First-principles data

NbNi5 (space group F-43m)
functional: HISS
density of states within about 0.4 eV of the Fermi energy: 0.423 states/eV per atom

Mo5Ta7 (space group Cmmm, no. 65)
functional: HSE
density of states within about 0.4 eV of the Fermi energy: 0.682 states/eV per atom